- ordered Ga0.5In0.5Sb0.5As0.5 (Pmm2, no. 25): TPSS mean atomic volume 29.3 Å³/atom
- ordered Zr0.5Ti0.5FeIrAl (P-4m2, no. 115): PET-OMat-S (machine-learned potential) polycrystalline shear modulus in the Voigt-Reuss-Hill approximation 103.0 GPa, VRH Young's modulus 262.7 GPa, elastic stiffness c11 329.9 GPa, elastic stiffness c12 127.5 GPa, elastic stiffness c13 124.9 GPa, elastic stiffness c33 334.5 GPa
- ordered Ge0.9Sn0.1 (I-4, no. 82): PET-OMAD-S (machine-learned potential) mean atomic volume 23.9 Å³/atom
- ZrRhGa (Pnma, no. 62): PBEsol (remark: without LO-TO splitting) highest Γ-point phonon frequency 273 1/cm